With PBEsol, we obtain for LiGeP [R3m] (remark: doubtful: the gap is so narrow that the bands may be inverted) a mean electron mass of 0.29 m_e.